[r2SCAN] ordered Sn0.5Ge0.5Se (R3m): compression modulus = 22 GPa